formula & symmetry & theory & formation energy [eV/atom] \\
\hline
BaSc2Te4 & Cmcm & r2SCAN meta-GGA & -1.6 \\